Simulation summary

When the (110) facet of Nb<sub>2</sub>TaTiN<sub>4</sub> [P4mm] (8.6 Å thick film) is calculated with hybrid DFT (HSE06), the DOS within ~0.2 eV of E<sub>F</sub> is 0.318 states/eV per atom.

We ran BLYP on the (11-20) surface of La2CoAlO6 [R-3] (10.7 Å film) and found that its calculated lowest direct bandgap is 0.385 eV.